Simulation summary

hexagonal GaN, manganese-on-gallium substitution complexed with a missing gallium atom (MnGa–VGa), total magnetic moment 5 μB for q = 0 and 4 μB for q = -1
functional: HSE06
remark: the spin is unsure; such values missed their lab check
structural relaxation energy of the q = 0 state from the atomic positions of the q = -1 state: 0.50 eV
dimensionless Huang–Rhys coupling constant S for the defect relaxing in charge state 0 from its charge -1 geometry: 12
ħω_eff, charge state q = 0, along the 0/-1 configuration coordinate: 35 meV
structural relaxation energy of the q = -1 state from the atomic positions of the q = 0 state: 0.57 eV
dimensionless Huang–Rhys coupling constant S for the defect relaxing in charge state -1 from its charge 0 geometry: 13
ħω_eff, charge state q = -1, along the 0/-1 configuration coordinate: 37 meV

beta-Ga2O3 (C2/m), interstitial C, net spin 0 μB at charge 0 and 1 μB at charge -1, in a metastable form at charge 0
functional: HSE06
remark: a lower electronic state was found; from an extrapolated curve; such values missed their lab check
structural relaxation energy of the q = -1 state from the atomic positions of the q = 0 state: 5.48 eV

quartz (SiO$_2$) (P3$_2$21), iridium at an interstitial site (Ir$_\text{i}$), overall spin moment 0 μB when the defect charge is -1, 1 μB when it is -2, metastable arrangement when it is -2
functional: HSE06
remark: such values missed their lab check
structural relaxation energy of the q = -1 state from the atomic positions of the q = -2 state: 1.63 eV

monoclinic ZrO2 (P21/c), Hg on Zr's site, net spin 1 μB at charge -3 and 0 μB at charge -4
functional: DD-r2SCAN
remark: one charge is never the lowest (negative U); it has rearranged away from the named sites; such values missed their lab check
structural relaxation energy of the q = -3 state from the atomic positions of the q = -4 state: 1.36 eV
dimensionless Huang–Rhys coupling constant S for the defect relaxing in charge state -3 from its charge -4 geometry: 86
ħω_eff, charge state q = -3, along the -3/-4 configuration coordinate: 13 meV
structural relaxation energy of the q = -4 state from the atomic positions of the q = -3 state: 1.56 eV
dimensionless Huang–Rhys coupling constant S for the defect relaxing in charge state -4 from its charge -3 geometry: 75
ħω_eff, charge state q = -4, along the -3/-4 configuration coordinate: 18 meV

diamond cubic Si (Fd$\bar{3}$m), substitutional boron impurity complexed with a monovacancy (BSi–VSi), total magnetic moment 1 μB for q = 0 and 2 μB for q = -1
functional: HISS
remark: the spin is unsure; such values missed their lab check
structural relaxation energy of the q = 0 state from the atomic positions of the q = -1 state: 0.16 eV
dimensionless Huang–Rhys coupling constant S for the defect relaxing in charge state 0 from its charge -1 geometry: 12
ħω_eff, charge state q = 0, along the 0/-1 configuration coordinate: 14 meV
structural relaxation energy of the q = -1 state from the atomic positions of the q = 0 state: 0.29 eV
dimensionless Huang–Rhys coupling constant S for the defect relaxing in charge state -1 from its charge 0 geometry: 18
ħω_eff, charge state q = -1, along the 0/-1 configuration coordinate: 16 meV

indium gallium zinc oxide (InGaZnO$_4$) (P2/m), fluorine at an interstitial site (F$_\text{i}$), ordered-cation model, N↑ − N↓ equivalent to 2 μB at q = +1 and 1 μB at q = 0, q = 0 not in its lowest-energy configuration but a metastable one
functional: HSE06
remark: the same atoms are lower as another defect; from an extrapolated curve; such values missed their lab check
structural relaxation energy of the q = +1 state from the atomic positions of the q = 0 state: 1.21 eV
dimensionless Huang–Rhys coupling constant S for the defect relaxing in charge state +1 from its charge 0 geometry: 45

monoclinic HfO$_2$ (P2$_1$/c), silicon-on-hafnium substitution (SiHf), total magnetic moment 1 μB for q = -1 and 0 μB for q = -2
functional: r2SCAN
remark: such values missed their lab check
structural relaxation energy of the q = -1 state from the atomic positions of the q = -2 state: 1.12 eV
dimensionless Huang–Rhys coupling constant S for the defect relaxing in charge state -1 from its charge -2 geometry: 22
ħω_eff, charge state q = -1, along the -1/-2 configuration coordinate: 46 meV
structural relaxation energy of the q = -2 state from the atomic positions of the q = -1 state: 0.85 eV
dimensionless Huang–Rhys coupling constant S for the defect relaxing in charge state -2 from its charge -1 geometry: 18
ħω_eff, charge state q = -2, along the -1/-2 configuration coordinate: 39 meV

zinc-blende InP (F$\bar{4}$3m), missing indium atom (VIn), overall spin moment 1 μB when the defect charge is 0, 2 μB when it is -1, metastable arrangement when it is 0
functional: HISS
remark: the same atoms are lower as another defect; may be a broken-symmetry spin state; the spin is unsure; such values missed their lab check
structural relaxation energy of the q = 0 state from the atomic positions of the q = -1 state: 0.43 eV
dimensionless Huang–Rhys coupling constant S for the defect relaxing in charge state 0 from its charge -1 geometry: 32
ħω_eff, charge state q = 0, along the 0/-1 configuration coordinate: 13 meV
structural relaxation energy of the q = -1 state from the atomic positions of the q = 0 state: 0.49 eV
dimensionless Huang–Rhys coupling constant S for the defect relaxing in charge state -1 from its charge 0 geometry: 35
ħω_eff, charge state q = -1, along the 0/-1 configuration coordinate: 13 meV

hafnium zirconium oxide (HfZrO$_4$) (Pc), missing zirconium atom (VZr), total magnetic moment 1 μB for q = -1 and 0 μB for q = -2
functional: HSE06
remark: such values missed their lab check
structural relaxation energy of the q = -1 state from the atomic positions of the q = -2 state: 1.47 eV
dimensionless Huang–Rhys coupling constant S for the defect relaxing in charge state -1 from its charge -2 geometry: 36
ħω_eff, charge state q = -1, along the -1/-2 configuration coordinate: 37 meV
structural relaxation energy of the q = -2 state from the atomic positions of the q = -1 state: 1.60 eV
dimensionless Huang–Rhys coupling constant S for the defect relaxing in charge state -2 from its charge -1 geometry: 37
ħω_eff, charge state q = -2, along the -1/-2 configuration coordinate: 39 meV

zinc-blende GaP (F$\bar{4}$3m), ruthenium-on-gallium substitution (RuGa), total magnetic moment 0 μB for q = +1 and 1 μB for q = 0
functional: r2SCAN
remark: such values missed their lab check
structural relaxation energy of the q = +1 state from the atomic positions of the q = 0 state: 0.17 eV
dimensionless Huang–Rhys coupling constant S for the defect relaxing in charge state +1 from its charge 0 geometry: 8.6
ħω_eff, charge state q = +1, along the +1/0 configuration coordinate: 18 meV
structural relaxation energy of the q = 0 state from the atomic positions of the q = +1 state: 0.18 eV
dimensionless Huang–Rhys coupling constant S for the defect relaxing in charge state 0 from its charge +1 geometry: 8.8
ħω_eff, charge state q = 0, along the +1/0 configuration coordinate: 19 meV

4H-SiC (P6$_3$mc), oxygen at an interstitial site (O$_\text{i}$), overall spin moment 1 μB when the defect charge is +1, 0 μB when it is 0, metastable arrangement when it is 0
functional: HSE06
remark: from an extrapolated curve; such values missed their lab check
structural relaxation energy of the q = +1 state from the atomic positions of the q = 0 state: 1.21 eV
dimensionless Huang–Rhys coupling constant S for the defect relaxing in charge state +1 from its charge 0 geometry: 27

beta-Si3N4 (P63/m), Y on Si's site, net spin 1 μB at charge 0 and 0 μB at charge -1
functional: DD-r2SCAN
remark: such values missed their lab check
structural relaxation energy of the q = 0 state from the atomic positions of the q = -1 state: 0.79 eV
dimensionless Huang–Rhys coupling constant S for the defect relaxing in charge state 0 from its charge -1 geometry: 11
ħω_eff, charge state q = 0, along the 0/-1 configuration coordinate: 63 meV
structural relaxation energy of the q = -1 state from the atomic positions of the q = 0 state: 0.93 eV
dimensionless Huang–Rhys coupling constant S for the defect relaxing in charge state -1 from its charge 0 geometry: 12
ħω_eff, charge state q = -1, along the 0/-1 configuration coordinate: 71 meV

zinc-blende SiGe (F-43m), vacancy of Ge, an ordered alloy, net spin 2 μB at charge -2 and 1 μB at charge -3
functional: r2SCAN
remark: the same atoms are lower as another defect; the spin is unsure; it has rearranged away from the named sites; such values missed their lab check
structural relaxation energy of the q = -3 state from the atomic positions of the q = -2 state: 0.76 eV